DFT results

Formula, Space group, System, Theory, Remark, Formation energy per atom [eV/atom]
tetragonal OSn, -, "freestanding sheet, layer count 1", SevenNet-0 (machine-learned potential), doubtful: it includes the strain energy of another functional's geometry, -1.31
hafnium zirconium titanium nitride (Hf₅ZrTiN₇), "R3m, no. 160", -, LDA, doubtful: it includes the strain energy of another functional's geometry, -2.38
Ga3Al3N4P2, Cm, -, PBE, doubtful: it includes the strain energy of another functional's geometry, -0.51
InGaSe2, P-3m1, -, PBEsol+D3(BJ), doubtful: it includes the strain energy of another functional's geometry, -0.48
iridarsenite (As₂Ir), -, -, PBEsol, -, -0.50
As₄I₃P₃, "Cm, no. 8", -, PET-OMat-S+D3(BJ) (machine-learned potential), -, -0.06
SeTe₂Zn₃, "P3m1, no. 156", -, RPBE+D3, doubtful: it includes the strain energy of another functional's geometry, -0.47
IMoP, "P6₃mc, no. 186", "freestanding sheet, layer count 1", LDA, doubtful: it includes the strain energy of another functional's geometry, -0.03